DFT results

r²SCAN+D3(BJ) run on rhombohedral ZrYP2 (space group R-3m, #166) finished: DOS near E_F (about ±0.2 eV) = 0.367 states/eV per atom, mean Fermi speed = 6.610 10⁵ m/s
DFT (LDA) run on Ba2N (space group R-3m) finished: DOS near E_F (about ±0.2 eV) = 0.683 states/eV per atom, mean Fermi speed = 2.755 10⁵ m/s
r²SCAN+SOC run on rhombohedral TaZr3C2N2 (space group R-3m, #166) finished: DOS near E_F (about ±0.2 eV) = 0.288 states/eV per atom
HSEsol run on hexagonal RhLaGe (space group P63/mmc, #194) finished: DOS near E_F (about ±0.2 eV) = 0.751 states/eV per atom
vdW-DF3-opt2 run on MgY2Ga2 (space group P4/mbm), (100) surface, 3.7 Å film finished: DOS near E_F (about ±0.2 eV) = 1.236 states/eV per atom
HISS run on RhSb, (001)-oriented slab, ~10 Å thick (remark: doubtful) finished: DOS near E_F (about ±0.2 eV) = 0.271 states/eV per atom
WC run on Ni2B (space group Fm-3m) finished: DOS near E_F (about ±0.2 eV) = 0.396 states/eV per atom, mean Fermi speed = 5.290 10⁵ m/s
DFT (LDA) run on monoclinic CdMgTe2 (space group C2/m, #12) finished: DOS near E_F (about ±0.2 eV) = 0.309 states/eV per atom
hybrid DFT (HSE06) run on tetragonal AuScBa(100) surface (space group P4/nmm, #129), 12.0 Å thick finished: DOS near E_F (about ±0.2 eV) = 0.974 states/eV per atom
rev-vdW-DF2 run on tetragonal Pd2La2Ge(101) surface (space group P4/mbm, #127), 10.6 Å thick finished: DOS near E_F (about ±0.2 eV) = 0.592 states/eV per atom
DFT (r2SCAN) run on tetragonal In4AuNi(101) surface (space group P4/mmm, #123), 3.7 Å thick finished: DOS near E_F (about ±0.2 eV) = 0.615 states/eV per atom
optB88-vdW run on monoclinic InZr2(001) surface (space group C2/m, #12), 20.7 Å thick finished: DOS near E_F (about ±0.2 eV) = 0.991 states/eV per atom
hybrid DFT (HSE06) run on cubic Al2FeMn (space group Fm-3m, #225) finished: DOS near E_F (about ±0.2 eV) = 0.288 states/eV per atom, spin polarization P close to the Fermi level = -37.79 %, largest atomic spin magnetic moment = 3.594 Bohr magnetons
DFT-PBEsol run on orthorhombic Pd5Rh(010) surface (space group Cmmm, #65), 11.6 Å thick finished: DOS near E_F (about ±0.2 eV) = 2.032 states/eV per atom
DFT-PBEsol run on orthorhombic Ti2HfC(100) surface (space group Cmmm, #65), 4.6 Å thick finished: DOS near E_F (about ±0.2 eV) = 1.349 states/eV per atom
r²SCAN+SOC run on tetragonal YMg2Sr(110) surface (space group P4/mmm, #123), 13.9 Å thick finished: DOS near E_F (about ±0.2 eV) = 1.105 states/eV per atom
DFT-PBEsol run on tetragonal AlPt2Ti(110) surface (space group P4/mmm, #123), 4.0 Å thick finished: DOS near E_F (about ±0.2 eV) = 0.808 states/eV per atom
hybrid DFT (HSE06) run on WRh5 (space group P-62m), (10-10) surface, 8.1 Å film finished: DOS near E_F (about ±0.2 eV) = 0.899 states/eV per atom
DFT (LDA) run on Sr4Ag (space group Fdd2), (010) surface, 11.3 Å film finished: DOS near E_F (about ±0.2 eV) = 0.926 states/eV per atom
DFT (r2SCAN) run on TaRuCo (space group P63/mmc), (10-10) surface, 3.6 Å film finished: DOS near E_F (about ±0.2 eV) = 1.152 states/eV per atom
r²SCAN+SOC run on cubic AgAuMg2(110) surface (space group Fm-3m, #225), 18.5 Å thick finished: DOS near E_F (about ±0.2 eV) = 0.295 states/eV per atom
PBEsol+SOC run on SrBa, (10-10)-oriented slab, ~11 Å thick finished: DOS near E_F (about ±0.2 eV) = 1.755 states/eV per atom
hybrid DFT (HSE06) run on rhombohedral Pd3S2(0001) surface (space group R32, #155), 10.3 Å thick finished: DOS near E_F (about ±0.2 eV) = 0.346 states/eV per atom
DFT-PBEsol run on tetragonal Zn2La3(101) surface (space group I4/mmm, #139), 3.7 Å thick finished: DOS near E_F (about ±0.2 eV) = 1.605 states/eV per atom
r²SCAN+rVV10 run on Zr3Co2PdAl3 (space group P-62m), (10-10) surface, 18.0 Å film finished: DOS near E_F (about ±0.2 eV) = 0.675 states/eV per atom
DFT (r2SCAN) run on tetragonal Ga2IrRuSr (space group I-4m2, #119) finished: DOS near E_F (about ±0.2 eV) = 0.651 states/eV per atom
DFT (LDA) run on TiPd2Sn, (110) film, about 9 Å thick finished: DOS near E_F (about ±0.2 eV) = 0.914 states/eV per atom
SOGGA run on monoclinic PtZr2Ge2(100) surface (space group C2/m, #12), 8.9 Å thick finished: DOS near E_F (about ±0.2 eV) = 0.712 states/eV per atom
DFT (LDA) run on orthorhombic Ni2La2Ca (space group Cmmm, #65) finished: DOS near E_F (about ±0.2 eV) = 0.939 states/eV per atom
r²SCAN+SOC run on orthorhombic PtY2Si (space group Amm2, #38) finished: DOS near E_F (about ±0.2 eV) = 0.599 states/eV per atom, mean Fermi speed = 3.006 10⁵ m/s
r²SCAN+SOC run on tetragonal AgCaBa4(110) surface (space group P4/mmm, #123), 5.8 Å thick finished: DOS near E_F (about ±0.2 eV) = 1.352 states/eV per atom
hybrid DFT (HSE06) run on tetragonal Pt2RhTi3(110) surface (space group P4/mmm, #123), 8.0 Å thick finished: DOS near E_F (about ±0.2 eV) = 0.694 states/eV per atom